Within MS2, PdAu2 (space group No. 71) is found to have a shear modulus of 44 GPa and a Young's modulus of 123 GPa.
Fe2Ru2CuGa7 (space group C2) was studied in DFT (r2SCAN), where its formation energy equals -0.12 eV per atom.
Within r2SCAN+rVV10, the In2Ge2Te (101) surface (space group No. 141) is found to have a work function of 4.35 eV.
Within DFT (r2SCAN), NiMn2S4 (space group No. 227) is found to have a mean voltage with Li down to 0.05 V of 1.62 V, a capacity for Li down to 0.05 V of 722 mAh/g and a change of volume with Li down to 0.05 V of 90 %.
Within PBEsol+DMFT at 300 K with a fixed double counting, paramagnetic, CoNi2Cu2 (space group No. 166) (double counting: fixed, bands: pbesol, kelvin: 300) is found to have a paramagnet's gap by DMFT of 0.0 eV, a mass enhancement by DMFT of 2.32, an electronic heat capacity coefficient γ by DMFT, per formula unit of 48.1 mJ/(mol K²), a paramagnet's largest lasting local moment along one axis by DMFT of 0.77 μB and a largest instantaneous local moment along one axis by DMFT of 1.63 μB.
Within r2SCAN+rVV10, AgZn2BSe4 (space group No. 121) is found to have a magnetic moment of 0.00 μB per atom.
CuSi2N3 (space group No. 36) was studied in DFT (r2SCAN), where its formation energy equals -0.86 eV per atom.
Bi14Fe12O39 (space group No. 5) was studied in hybrid DFT (HSE06), where its calculated least direct gap equals 2.87 eV.
Within LAK, Ba2Mg3ZnP4 (space group No. 164) is found to have a formation energy of -1.02 eV per atom.
PI3 (space group No. 173) was studied in r2SCAN+rVV10, where its volume equals 39.5 Å³ per atom.
Within r2SCAN+U, Na2FeMoO4 (space group No. 10) is found to have a formation energy of -1.89 eV per atom.
Within DFT (r2SCAN), Sc3Co3Ge2As (space group No. 189) (remark: the magnetic order is undecided) is found to have a largest atomic moment of 1.55 μB, a magnetisation of 0.00 T, a size of the spin polarisation at Fermi level of 0.00 % and a lead of parallel spins over the best other order of -3.5 meV per magnetic atom.
Within r2SCAN+rVV10, ordered InSb0.5As0.5 (space group No. 115) is found to have a volume of 31.3 Å³ per atom.
Within DFT-PBEsol, NbVMnH (space group No. 12) is found to have a bulk modulus of 198 GPa.
Within DFT (r2SCAN), CuIn2Si2N5 (space group No. 57) is found to have a density of 5.46 g/cm³, an energy above competing phases of 92 meV/atom and a cohesive energy of 4.74 eV/atom.
K5Sr3Nb4Mo4O24 (space group No. 5) was studied in DFT-PBEsol, where its bulk modulus equals 198 GPa.
Within DFT (r2SCAN), VPdAs (space group No. 189) is found to have a bulk modulus of 139 GPa.
Within DFT-PBEsol, PrCd3 (space group No. 225) (remark: 4f moments left out) is found to have a magnetic moment of 0.00 μB per atom.
Li5PS4Cl2 (space group No. 38) was studied in diffusion Monte Carlo on cohesion (with LDA's fixed nodes), where its cohesive energy by diffusion Monte Carlo equals 3.59 eV per atom.
La4H7 (space group No. 215) was studied in DFT (r2SCAN), where its volume equals 16.5 Å³ per atom.
Mg13Cd3Zn2Ni3O21 (space group Cm) was studied in r2SCAN+U (remark: the magnetic order is undecided), where its largest atomic moment equals 1.69 μB, its magnetisation equals 0.17 T and its lead of parallel spins over the best other order equals 0.0 meV per magnetic atom.
Au5Ge3F (space group No. 12) was studied in DFT (r2SCAN), where its formation energy equals -0.28 eV per atom.
Within r2SCAN+U+rVV10, AgVNO5 (space group No. 65) is found to have a magnetic moment of 0.00 μB per atom.
Zr2TaW3C3 (space group P4/mmm) was studied in DFT (r2SCAN), where its formation energy equals -0.51 eV per atom.
GaTiO3 (space group No. 162) was studied in PET-MAD, harmonic, on a structure that the potential relaxed and DFT didn't, where its lowest optical phonon at Γ (negative if imaginary) by a learned potential equals -50 cm⁻¹, its highest phonon at Γ without the LO shift by a learned potential equals 756 cm⁻¹, its lowest phonon among the waves that double the cell (negative if imaginary) by a learned potential equals -50 cm⁻¹, its most imaginary phonon (negative, or 0 if there is none) by a learned potential equals -50 cm⁻¹ and its top of the phonon spectrum by a learned potential equals 772 cm⁻¹.
MoMnC (space group No. 43) was studied in DFT-PBEsol, where its bulk modulus equals 217 GPa.
MgSiO3 (space group No. 2) was studied in DFT (r2SCAN), where its density equals 3.32 g/cm³, its energy above competing phases equals 20 meV/atom and its cohesive energy equals 6.03 eV/atom. In experiments on MgSiO3 (high clinoenstatite (triclinic)), the density is 3.075 g/cm³ (298 K).
V2SiO5 (space group No. 70) was studied in r2SCAN+U, where its largest atomic moment equals 1.48 μB, its magnetisation equals 0.00 T and its lead of parallel spins over the best other order equals -101 meV per magnetic atom.
HfV4O6 (space group Pnma) was studied in r2SCAN+U, where its density equals 6.57 g/cm³ and its energy above competing phases equals 36 meV/atom.
SrGa2BiAs (space group C2/m) was studied in r2SCAN+rVV10, where its density equals 6.18 g/cm³, its cohesive energy equals 3.28 eV/atom and its states at Fermi level equals 0.02 per eV per atom.
ordered Sn0.25Ge0.25Si0.5 (space group No. 2) (no spin) was studied in DFT (r2SCAN), where its volume equals 24.4 Å³ per atom.
Ca2Si3S (space group R-3m) was studied in DFT (r2SCAN), where its density equals 2.45 g/cm³, its energy above competing phases equals 24 meV/atom and its cohesive energy equals 4.53 eV/atom.